Simulation summary

| compound | symmetry | system | functional | remark | average nearest-neighbor outward relaxation at the defect site [Å] | maximum host-atom displacement [Å] |
|---|---|---|---|---|---|---|
| CdS4Se2Zn5 | Pm | neutral Se-on-S antisite (Se_S) (site 3 of 4), 24-atom cell | DFT-r2SCAN | - | 0.077 | 0.093 |
| Pt3Ni5Ge5Si3 | Cm | neutral Ni-on-Ge antisite (site 2 of 4), 32-atom cell | DFT-r2SCAN | - | 0.066 | 0.205 |
| CdS4Te2Zn5 | P3m1 | neutral S vacancy defect (Vac_S) (site 2 of 4), 36-atom cell | DFT-r2SCAN | - | -0.217 | 0.876 |
| Cr2Pd9Sc | P4/mmm | neutral Pd vacancy defect (Vac_Pd) (site 1 of 4), 48-atom cell | DFT-r2SCAN | not the ground state | -0.045 | 0.067 |